{"compound": "SnSSe", "space_group": "P-3m1", "method": "rev-vdW-DF2", "bulk modulus K [GPa]": 33}
{"compound": "CdZnSi2O6", "space_group": "R3", "method": "MACE-MPA-0+D3(BJ) (machine-learned potential)", "formation energy [eV atom⁻¹]": -2.27}
{"compound": "La2AuAgAl6", "space_group": "P4mm", "method": "PET-OMAD-S (machine-learned potential)", "cell volume per atom [A^3/atom]": 20.4}
{"compound": "B3NP2", "space_group": "P3m1", "method": "PET-MAD-S 1.6 (machine-learned potential)", "stiffness matrix element C44 [GPa]": 162.1, "VRH Poisson's ratio": 0.209, "Vickers hardness HV from an empirical formula [GPa]": 22.14, "longitudinal wave speed cL in a polycrystal [km s⁻¹]": 11.42, "transverse sound velocity vt of the polycrystalline aggregate [km s⁻¹]": 6.927, "Debye characteristic temperature from elastic data [K]": 1064}